1. Fe$_{3}$Co$_{4}$Ge$_{2}$ (0001) [#164], 14.8 Å thick: DFT (PBEsol) surface energy 2.54 J/m^2
2. Cr4CoGaS8 [F-43m], Bi substituting for S (next to 1 Co and 3 Cr), 1 in 32: MS0 (remark: doubtful: it includes the strain energy of another functional's geometry) substitution energy E$_{sub}$ 3.13 eV
3. Rb$_{2}$LiRhH$_{6}$ [#164]: HISS m$_{e}$* 0.91 m_0
4. Ge$_{2}$SnF$_{8}$ [#12]: rSCAN (remark: doubtful: it includes the strain energy of another functional's geometry) formation energy from the elements -2.44 eV/atom
5. Ca4SnGeTe6 [C2/m]: WC directional harmonic mean hole mass ⟨1/m$_{h}$*⟩⁻¹ 0.330 m_0
6. orthorhombic Pb2SnSTeSe [Cmcm]: MACE-MPA-0 (machine-learned potential) formation energy from the elements -0.42 eV/atom
7. Ge$_{4}$C [#2]: r2SCAN meta-GGA N(E) within ~0.4 eV of E$_{F}$ 0.055 states/eV per atom
8. CoCl$_{3}$ [#162], two-dimensional structure, 4 monolayers: HISS calculated smallest valence-to-conduction band gap at the same k-point 4.004 eV
9. Ir$_{2}$Rh [#141]: HSE06 hybrid DFT (remark: doubtful: it includes the strain energy of another functional's geometry) formation energy from the elements -0.01 eV/atom
10. Sc4Rh2CoZn [R-3m], Ti substituting for Sc (next to 1 Co, 4 Rh, 6 Sc and 3 Zn), 1 in 16: r2SCAN meta-GGA N(E) within ~0.4 eV of E$_{F}$ 0.510 states/eV per atom
11. Sc$_{5}$HfN$_{4}$ [#12]: MACE-MPA-0 (machine-learned potential) Hill shear modulus 91.61 GPa, E$_{VRH}$ 222.9 GPa, Hill-averaged Poisson ratio 0.217, longitudinal acoustic velocity (polycrystalline average) 6.837 km s⁻¹, aggregate shear-wave velocity V$_{S}$ 4.111 km s⁻¹, Debye temperature from elastic constants 560.7 K
12. Zr5SeO7 [R3m]: DFT (PBEsol) calculated bandgap energy 0.00 eV